Simulation summary

ωB97M-V/SMD//B3LYP-D4 with 12 explicit outer waters predicts that [Ca(C6H5O7)(H2O)5]⁻ dissolved in water (dodecahedral, singlet, ligand bound by 1 alcohol OH and 2 carboxyl O, protonated at coordinated alcohol O; ligand, in any protonation state: citrate) has a total intrinsic atomic orbital charge on the outer waters of -0.18 e.
optB88-vdW//rev-vdW-DF2 predicts that Al(C2H5)Cl2 adsorbed on Al-terminated RuAl(100) (remark: the same calculation in rev-vdW-DF2 missed its lab check) has an adsorption energy (negative if bound) of -2.34 eV and a formation energy (against Al(s), CH4(g), HCl(g) and H2(g)) of -3.35 eV.
transition-state theory on rev-vdW-DF2//r2SCAN+rVV10 gives the reaction MoF6 → MoF5* + F* at a full inhibitor layer of aniline (bound by aniline → C6H6N* + ½ H2; 4.5 per nm²), less one molecule per cell, on clean (100) surface of TiN (1.78 nm² supercell, gas pressure 10 Pa) (remark: not checked against measurements; from a constrained structure, not a true saddle; the rate leaves out the wait in a deeper state, so may be far too fast; the top may be a constrained point on the way into the layer; with estimated vibrations) a log10 of the reverse rate constant in s⁻¹ (400 °C) of -15.5 and a log10 of the reaction probability per collision (400 °C) of 0.0.
PBEsol on HSE06 geometries gives an O vacancy (charge 0; 0.4 Å into the Si from the interface; nearest its centre are Si at 1.3 Å, Si at 1.4 Å and O at 2.4 Å) in a stack of SiO2 on Si(001) under 1.5% biaxial compression (remark: atoms' shifts narrowly missed their lab check; one small model of the interface) an initial-state Si 2p binding-energy shift caused by the defect (one atom 1.3 Å from the defect's centre) of -0.02 eV, an initial-state Si 2p binding-energy shift caused by the defect (one atom 1.4 Å from the defect's centre) of -0.05 eV, an initial-state O 1s binding-energy shift caused by the defect (mean over 2 atoms 2.4 Å from the defect's centre) of 0.10 eV, an initial-state O 1s binding-energy shift caused by the defect (one atom 3.0 Å from the defect's centre) of 0.05 eV, an initial-state Si 2p binding-energy shift caused by the defect (one atom 3.0 Å from the defect's centre) of 0.09 eV and an initial-state Si 2p binding-energy shift caused by the defect (one atom 3.1 Å from the defect's centre) of 0.10 eV.
PBE0-D3(BJ)//ωB97X-D3(BJ) gives the gas-phase dissociative electron attachment e⁻ + RuF(OH) → Ru(OH) + F⁻ (remark: not checked against measurements) a thermochemical threshold energy at 0 K of 1.86 eV.
ωB97M-V/SMD//B3LYP-D4 gives the aqueous cleavage of the Si-N bond of Si(NH2)2F-NHSiH3 (a cluster model of silicon nitride) by H2O2 (keeping its O-O bond) (3 additional explicit water molecules, 1 M etchant, associative mechanism) (remark: this method missed its lab check) a Gibbs energy of the fifth transition state relative to the separated reactants (Si-O forms, 25 °C) of 31.4 kJ/mol, a Gibbs energy of the fifth intermediate relative to the separated reactants (adduct, 25 °C) of -33.3 kJ/mol, a Gibbs energy of the sixth intermediate relative to the separated reactants (adduct, 25 °C) of -6.8 kJ/mol, a Gibbs energy of the seventh transition state relative to the separated reactants (H transfer, 25 °C) of 8.2 kJ/mol, a Gibbs energy of the seventh intermediate relative to the separated reactants (adduct, 25 °C) of -6.4 kJ/mol and a Gibbs energy of the eighth transition state relative to the separated reactants (Si-N breaks, 25 °C) of 9.1 kJ/mol.
B2GP-PLYP-D3(BJ)//ωB97X-D3(BJ) gives the gas-phase dissociation Mo(NtBu)2F2 → Mo(NtBu)F2 + NtBu (remark: not checked against measurements) a bond dissociation energy at 0 K of 5.18 eV.
rev-vdW-DF2 predicts that the band of the antisymmetric C-H stretch of CH2 bonded to C and S (mixed with the antisymmetric C-H stretch of CH3 bonded to C; one mode per cell) at the reacting site after the step EtSH → SEt* + H* (EtSH dissociates at a bond to H) on bare Co(0001) (0.8 nm² cell) (remark: such values missed their lab check in r2SCAN+rVV10; the product may have lower forms) has a harmonic wavenumber of 3022 cm-1.
PBEsol ΔSCF on r2SCAN+rVV10 geometries gives an F atom (in F3S; bonded to S; F-S 1.59 Å; one of 2 alike) of reacted SF6 (split into F3S (on Si) and 3 × F (on Ti)) on bare, unpassivated (001) surface of the C54 polymorph of TiSi2 (adsorbed at a surface density of 0.64 × 10¹⁴ per cm²) (remark: its lab check passed, but had no case like this; the thin slab distorts; the surface is metastable, as it has a lower form; other products may be lower) a core-level F 1s binding energy (from the Fermi level, calibrated to one measured line) of 686.32 eV.
r2SCAN on r2SCAN+rVV10 geometries gives a surface Mo atom (bonded to 2 O and 10 Mo, and to O of the adsorbate; 1.1 Å below the adsorbate-free surface's top heavy atom) beside intact adsorbed EtOH on Mo(110)-(2×1)-O (θ = 1/2, 3-fold hollow sites) (adsorbed at a surface density of 0.89 × 10¹⁴ per cm²) a Bader charge of Mo (ground state) of 0.71 e and a Bader charge of Mo (with the core hole, counting its charge) of 0.25 e.
RPBE//rev-vdW-DF2 gives the reaction Ir(CO)2* → Ir(CO)* + CO* on Al/Ir-terminated IrAl(110) (remark: an earlier saddle may be higher) an activation barrier from the adsorbed reactant of 0.74 eV.
LDA gives wurtzite BeO with Zn on 41.7% of the cation sites (stress-free, one quasi-random Be28Zn20O48 cell, single domain) (remark: not checked against measurements; uncertain, as one strain is very soft) a piezoelectric constant d33 of 4.1 pm/V, a piezoelectric constant d31 of -2.2 pm/V and a piezoelectric constant d15 of -3.8 pm/V.
ωB97M-V//ωB97X-D3(BJ) gives the gas-phase dissociative electron attachment e⁻ + Si(allyl)Me3 → Si(allyl)Me2 + CH3⁻ (remark: not checked against measurements) a thermochemical threshold energy at 0 K of 3.79 eV.
ωB97X-D3(BJ) predicts that gaseous BS⁻ (singlet, anion of: boron monosulfide) has a B-S distance of 1.681 Å.
rev-vdW-DF2 on r2SCAN+rVV10 geometries predicts that the reaction Si-O + H2O → Si-OH + H-O of one molecule with one Si-O bond in glassy La2Si2O7 (one reaction site chosen for a low transition state: 1.61 Å bond, attacked Si 4-fold coordinated by O, leaving O linked to 1 Si and 2 La, making angles of 115° and 144° with the bond) (remark: not checked against measurements; a learned potential made the glass; other bonds change too; the search is unsure in glasses with a metal) has an energy of the molecule beside the bond before it reacts (relative to the free gas and the empty glass) of -0.29 eV.
rev-vdW-DF2 gives NO adsorbed on bare Ru(0001) (coverage 0.99 per nm², intact) (remark: the same calculation in r2SCAN+rVV10 missed its lab check) an adsorption energy (negative if bound) of -2.86 eV.